Computed values

We ran DFT (PBE) on orthorhombic BeO2Zn (space group No. 33) and found that its elastic shear modulus is 82 GPa and its E is 211 GPa. When orthorhombic MoNiSi (space group No. 62) is calculated with r2SCAN meta-GGA, the elastic shear modulus is 101 GPa and the E is 266 GPa.